DFT results

| Crystal | Space group | Method | Result |
|---|---|---|---|
| Mo3PtCuN | P2_13, no. 198 | DFT-r2SCAN | intensity reflection coefficient at 450 nm 61 %; intensity reflection coefficient at 550 nm 65 %; intensity reflection coefficient at 633 nm 65 %; intensity reflection coefficient at 650 nm 65 % |
| RbPaO2S | P4mm, no. 99 | r2SCAN shifted to the HSE06 gap with spin–orbit coupling | static refractive index n(0) 2.14; electronic contribution to the dielectric constant 4.58; RI at 589 nm 2.24; birefringence Δn at long wavelengths 0.264; refractive-index anisotropy at 589 nm 0.349; Abbe coefficient 14 |
| MgTiAl2 | P4/mmm, no. 123 | DFT-r2SCAN | elastic tensor component C11 175 GPa; elastic tensor component C12 33.2 GPa; elastic tensor component C13 53.3 GPa; elastic tensor component C33 165 GPa; elastic tensor component C44 88.8 GPa; elastic tensor component C66 84.7 GPa |
| CrFe2Ru | P4/mmm, no. 123 | DFT-r2SCAN | zz component of the Ru electric-field-gradient tensor in its principal axis system -3.13 ×10²¹ V/m²; Ru quadrupolar asymmetry parameter ηQ 0.00; magnitude of e²qQ/h at the Ru site 34.9 MHz; maximum ruthenium nuclear quadrupole resonance (NQR) frequency 10.5 MHz |
| Ba3Fe2TiO9 | P-3m1 | DFT-HSE06 | highest Fe on-site moment magnitude within atom-centered spheres 3.62 Bohr magnetons |
| ScTiCoIr | F-43m, no. 216 | DFT-r2SCAN | avg. Bader charge (Sc) 1.56 e; avg. Bader charge (Ti) 1.45 e; avg. Bader charge (Co) -0.69 e; avg. Bader charge (Ir) -2.32 e |
| La2CoIr3Si4 | P-4m2 | DFT-r2SCAN | number of electrons in occupied 5d states per Ir atom 8.1; iridium 5d band centre (filled states only, Fermi level at zero) -3.24 eV; number of electrons in occupied 3p states per Si atom 2.8; silicon 3p band centre (filled states only, Fermi level at zero) -3.84 eV |
| Y3PtO | Cmcm, no. 63 | DFT-r2SCAN | optical absorption per unit volume of a small spherical particle in water between 400 and 700 nm 27 μm²/μm³; optical absorption per unit volume of a small spherical particle in water between 700 and 1350 nm 7.1 μm²/μm³ |